First-principles data

| Formula | System | Method | Remark | Net s spin on the atom (in its PAW sphere) [electrons] | Net p spin on the atom (in its PAW sphere) [electrons] | Net d spin on the atom (in its PAW sphere) [electrons] |
|---|---|---|---|---|---|---|
| amorphous phase of InGaZnO4 (270 K/ps quench) | Ga atom (neighbours O at 1.81, 1.85 and 1.92 Å; nearest metal Ga at 3.10 Å; 1.89 Å from the defect) with the most spin in its sphere at an O vacancy (charge +1; the missing O was bonded to 1 In, 1 Ga and 2 Zn; nearest metals Ga at 1.9 Å, In at 2.2 Å, Zn at 2.4 Å, Zn at 2.6 Å and Ga at 3.4 Å) | r2SCAN | a learned potential made the glass; this form is never the stable one in HSE06 | 0.106 | 0.104 | 0.005 |